Calculated properties

LiYCu4 [F-43m] | DFT-PBEsol (remark: without LO-TO splitting) | top zone-centre optical mode: 329 cm⁻¹